Calculated properties

Compound & Symmetry & Functional & Average distance from the C site to its 6 nearest neighbors [Å] \\
\hline
monoclinic scandium hafnium titanium carbide ScHfTi2C4 & P2/m & r2SCAN & 2.245 \\